Simulation summary

BiZn₂O₂(PO₄) (space group Pnma, orthorhombic)
functional: DFT (r2SCAN)
computed smallest direct gap including spin–orbit coupling (SOC): 3.21 eV

Cd₂Sn₂As₃P (space group C2, monoclinic)
functional: r2SCAN+rVV10
computed smallest direct gap including spin–orbit coupling (SOC): 0.13 eV

BaSnO₂ (space group P2₁/c, monoclinic)
functional: DFT (r2SCAN)
computed smallest direct gap including spin–orbit coupling (SOC): 1.82 eV

ReTcS4 (space group P-1)
functional: r2SCAN+rVV10
computed smallest direct gap including spin–orbit coupling (SOC): 1.06 eV

thallium tribromide (TlBr₃) (space group C2/m, monoclinic)
functional: r2SCAN+rVV10
computed smallest direct gap including spin–orbit coupling (SOC): 1.73 eV

2H-tungsten(IV) selenide
functional: r2SCAN+rVV10
computed smallest direct gap including spin–orbit coupling (SOC): 1.39 eV
measured: smallest direct gap 1.73 eV (2H)

Tl₃YS₃ (space group P2₁/m, monoclinic)
functional: r2SCAN+rVV10
computed smallest direct gap including spin–orbit coupling (SOC): 1.82 eV

C₅H₄N₂O₇U (space group P2₁/c, monoclinic)
functional: r2SCAN+rVV10
computed smallest direct gap including spin–orbit coupling (SOC): 2.47 eV